Simulation summary

At the BEEF-vdW on rev-vdW-DF2 geometries level, an ordered monolayer of the carboxylic acid C9H18O2 (R-COOH → RCOO* + ½ H2, R = octyl) on bare CoSi2(111), ending in a Si-Co-Si trilayer (5.47 molecules per nm², 2 per cell) (remark: this kind of calculation missed its lab check; such changes were mostly too negative; includes a rearrangement of the surface) shows a work function change upon coating of -3.01 eV.

At the r2SCAN+rVV10 on rev-vdW-DF2 geometries level, an ordered monolayer of the silanetriol C6H7F9O3Si (O-H* + R-Si(OH)3 → O-Si(OH)2R* + H2O, R = 1H,1H,2H,2H-perfluorohexyl) on hydroxylated α-Al2O3(0001), with 15.3 bridging OH per nm² (2.56 molecules per nm², 1 per cell) (remark: this kind of calculation missed its lab check; such changes were mostly too negative; the silanes aren't cross-linked) shows a ΔWF upon coating (vacuum-level offset, band bending not included) of 0.91 eV.

According to rev-vdW-DF2, an ordered monolayer of the alkyne C6H10 (R-C≡CH → RCC* + ½ H2, R = butyl) on bare Al(111) (4.84 molecules per nm², 1 per cell) (remark: this kind of calculation missed its lab check; such changes were mostly too negative; a thicker slab binds a little more weakly) has a work function change upon coating of -1.39 eV.

At the r2SCAN+rVV10 on rev-vdW-DF2 geometries level, an ordered monolayer of the sulfonic acid C10H5F17O3S (R-SO3H → RSO3* + ½ H2, R = 1H,1H,2H,2H-perfluorodecyl) on pristine Ru(0001) (2.65 molecules per nm², 1 per cell) (remark: this kind of calculation missed its lab check; such changes were mostly too negative) shows a work function change upon coating of -0.79 eV.